Cr2Al (space group I4/mmm), (101) surface, ending in Cr over Al by r2SCAN -> isotropic part of the surface stress tensor (positive for tension) 1.2 N/m
t-tellurium, substitutional antimony impurity by DD-RSH-CAM -> (1-/0) charge transition level above the VBM 0.00 eV, (1-/0) charge transition level below the CBM 0.45 eV
L12 Mn3Rh (space group Pm-3m), (111) surface, ending in Mn3Rh over Mn3Rh by r2SCAN -> surface energy per unit area 1.79 J/m^2
manganese orthoborate (Mn3(BO3)2) (space group Pnnm), (010) surface, O-terminated, with B, 2 O and 3 Mn beneath by r²SCAN+U -> shift of the outer O atoms toward the vacuum, relative to the slab midplane -0.52 angstrom
(H3O)2ZrF6 (space group C2/c), (001) surface, ending in H over F (out of HF), half a plane of O, H (out of HF) and H by r²SCAN+rVV10 -> surface energy per unit area 0.48 J/m^2
CaCoNiSi2 (space group I-4m2) by r2SCAN -> total magnetic moment per atom 0.00 μ_B/atom
Ag2CdSnSeS3 (space group Cm), indium substituting for cadmium by DD-RSH-CAM -> (0/1+) charge transition level above the VBM 1.47 eV, (0/1+) charge transition level below the CBM 0.02 eV
CuHgSeBr (space group Pmma), mercury-on-copper antisite, in equilibrium with the competing phases the host would decompose into by r²SCAN+rVV10 with HSE06 band edges (remark: further charges may be stable) -> defect formation energy with EF halfway between the VBM and CBM 0.59 eV
OsSbS (space group P21/c), (001) surface, ending in Sb over S, from the bulk band edges by r2SCAN -> EA 3.57 eV
(021)-oriented Y3Pt2Si2 surface (space group Cmcm), Pt-terminated, with Y beneath and, on the other side, Y-terminated, with YSi beneath by r2SCAN -> average surface energy 1.42 J/m^2, average of the principal surface stresses (mean of both faces, tension positive) 1.1 N/m
(001)-oriented CaSn2F6 surface (space group P-1), F-terminated, with Sn beneath, from the bulk band edges by HSE06 -> EA 1.81 eV
h-boron nitride (space group P63/mmc), sulfur substituting for nitrogen by HSE06 -> PL FWHM (300 K, hole capture, initial charge 0) 0.58 eV